## CdZn₃ [Pmm2]
GGA-PBE results
maximum distance from Zn to its first-shell neighbors: 3.343 Å

## SeSnTeZn [Pm], under biaxial strain of -2% in the (001) plane
r²SCAN results
maximum distance from Zn to its first-shell neighbors: 2.573 Å